{"formula": "platinum ditelluride (PtTe2)", "sg": "P-3m1", "xc": "optB88-vdW", "minimum optical phonon frequency ω_min at the Γ point (imaginary modes negative) [cm-1]": 98.03}